First-principles data

Cl-terminated α-cristobalite SiO2(101) (4.9 Cl/nm²), reaction aniline → NHPh* + H* (by N-H scission, opening one of the surface's Si-O bonds), simulation cell cross-section 1.63 nm² | rev-vdW-DF2//r2SCAN+rVV10 (remark: r2SCAN+rVV10 missed its lab check on barriers) | energy barrier with respect to the adsorbed state 1.67 eV | transition-state energy referenced to the reactants at infinite separation 1.29 eV
non-crystalline Si3N4 with 4.3 surface NH2 and 4.3 surface NH per square nanometer, reaction Mo(C6H6)2 → Mo(C6H6)* + C6H6, simulation cell cross-section 1.16 nm² | HSE06-D3(BJ)//r2SCAN+rVV10 (remark: r2SCAN+rVV10 missed its lab check on barriers; a lower path may exist; its edge-sharing tetrahedra may be unusually reactive; one patch of a glass that a learned potential made; the saddle may be that of another motion; the slab has a lower form) | energy barrier with respect to the adsorbed state 2.01 eV
Si(001) surface with a 2×1 surface unit cell and H termination, reaction SiHCl(g) + H* → SiH2Cl* (insertion in a surface bond) at a surface Ge atom next to Si, periodic surface cell, 2.36 nm² | r2SCAN+rVV10 (remark: not checked against measurements; a lower path may exist) | activation energy with respect to the adsorbed reactant 0.27 eV | apparent barrier referenced to separated reactants -0.70 eV | backward reaction barrier 1.98 eV
otherwise chlorine-covered silicon (001)-(2×1) surface, reaction H2Se(g) → SeH* + H* (dissociative adsorption) at the two atoms of one dimer (bare Si and bare Si), periodic surface cell, 2.36 nm² | r2SCAN+rVV10 (remark: this method missed its lab check on barriers) | activation energy with respect to the adsorbed reactant 0.15 eV | apparent barrier referenced to separated reactants -1.05 eV | backward reaction barrier 1.86 eV
hydroxylated m-ZrO2(-111) with 4.5 bridging OH/nm², reaction O-H* + Mo(NtBu)2(NMe2)2 → O-Mo(NtBu)2(NMe2)* + HNMe2 (Mo(NtBu)2(NMe2)2 = bis(tert-butylimido)bis(dimethylamido)molybdenum), simulation cell cross-section 1.33 nm² | ωB97M-V//r2SCAN+rVV10 (remark: r2SCAN+rVV10 missed its lab check on barriers; a lower path may exist; includes a rearrangement of the surface) | energy barrier with respect to the adsorbed state 0.92 eV
bare TiN(100), reaction MoCl5 → MoCl4* + Cl*, 1.16 nm² cell | rev-vdW-DF2//r2SCAN+rVV10 (remark: r2SCAN+rVV10 missed its lab check on barriers) | energy barrier with respect to the adsorbed state 0.86 eV | transition-state energy referenced to the reactants at infinite separation -4.83 eV
otherwise hydrogen-terminated 4H-SiC(000-1) surface with steps one bilayer high, reaction SiH3CH3(g) → SiH2CH3* + H* (dissociative adsorption; SiH2CH3 goes to the C atom and H to the Si atom) at an atom of a step's edge and the lower terrace's nearest (bare Si and bare C), periodic surface cell, 2.62 nm² | rev-vdW-DF2//r2SCAN+rVV10 (remark: r2SCAN+rVV10 missed its lab check on barriers; a barrierless path may exist; a lower path may exist; the saddle may be that of another motion) | activation energy with respect to the adsorbed reactant 0.01 eV | apparent barrier referenced to separated reactants -0.68 eV | backward reaction barrier 1.93 eV | overall kinetic barrier (largest cumulative energy climb between any state and a later one) 0.01 eV
bare W(110), reaction [C4H10O3P]* + MoOCl4 → Cl* + [C4H10O3P]MoOCl3* at a full inhibitor layer of butylphosphonic acid (bound by BuPO3H2 → PC4H10O3* + ½ H2; 5.4 per nm²), less one molecule per cell,, 1.48 nm² cell | r2SCAN+rVV10 (remark: not checked against measurements; from a constrained structure, not a true saddle; the adsorbed precursor is ionized, so this holds only at about one per cell; the reference layer relaxed to a lower form) | energy barrier with respect to the adsorbed state 1.16 eV
Mo(110) (clean surface), reaction C4H11OSi* + H2 → SiMe3(OMe) + H* at a full inhibitor layer of methoxytrimethylsilane (bound by SiMe3(OMe) → SiC4H11O* + ½ H2; 2.6 per nm²), simulation cell cross-section 1.54 nm² | optB88-vdW//r2SCAN+rVV10 (remark: r2SCAN+rVV10 missed its lab check on layers' densities and losses; a barrierless path may exist; a higher saddle may lie on the way; a lower path may exist; the adsorbed molecule has a nearly broken bond; the saddle covers only part of the step) | energy barrier with respect to the adsorbed state 0.61 eV
Cu(111) (clean surface), reaction OctSH → C8H17S* + H* (by S-H scission; OctSH = 1-octanethiol), simulation cell cross-section 1.48 nm² | r2SCAN+rVV10 (remark: this method missed its lab check on barriers) | energy barrier with respect to the adsorbed state 0.49 eV | transition-state energy referenced to the reactants at infinite separation -1.15 eV
amorphous TiO2 with 4.1 OH per nm², reaction MoCl5 → MoCl4* + Cl* at a full inhibitor layer of aniline (bound by aniline + OH* → C6H6N* + H2O; 2.7 per nm²), 1.46 nm² cell | r2SCAN+rVV10 (remark: not checked against measurements; its electronic state is in doubt; one patch of a glass that a learned potential made) | energy barrier with respect to the adsorbed state 0.55 eV